Computed values

α-cristobalite SiO2(101) with 4.9 single silanols per nm², reaction O-H* + HfCp(NMe2)3 → O-Hf(C5H5)(NMe2)2* + HNMe2 (HfCp(NMe2)3 = (cyclopentadienyl)tris(dimethylamido)hafnium), 1.63 nm² cell
functional: r²SCAN+rVV10
dTS(H–N) of the bond formed in the reaction: 1.30 Å
dTS(Hf–O) of the bond formed in the reaction: 3.53 Å
O–H separation at the saddle point for the bond that breaks: 1.20 Å
Hf–N separation at the saddle point for the bond that breaks: 2.16 Å
lower bound on the magnitude of the imaginary vibrational frequency at the transition state: 549 cm⁻¹
ΔE_ZPE of the transition state with respect to the isolated reactants: -0.02 eV